* SiO2(101) surface (α-cristobalite) bearing 4.9 OH/nm² as single silanols, reaction O-Ni(dmamp)* + H2O → O-Ni(OH)* + Hdmamp (co-reactant's ligand exchange; following O-H* + Ni(dmamp)2 → O-Ni(dmamp)* + Hdmamp; the grafted Ni is bonded to one O and one OH of the surface; dmamp = 1-dimethylamino-2-methyl-2-propoxo), surface cell area 1.63 nm²: transition-state theory on RPBE//r²SCAN+rVV10 (remark: r2SCAN+rVV10 missed its lab check on barriers; a lower path may exist; a spin crossing wasn't calculated; its electronic state is in doubt; the products lie above the transition state; the reference surface isn't in its lowest form; the reference surface relaxed to a lower form) log10(rate/s⁻¹) per free site from the gas at 1 Torr, 100 °C 0.1, log10(rate/s⁻¹) per free site from the gas at 1 Torr, 200 °C 0.4, log10(rate/s⁻¹) per free site from the gas at 1 Torr, 300 °C 0.6, log10(rate/s⁻¹) per free site from the gas at 1 Torr, 400 °C 0.8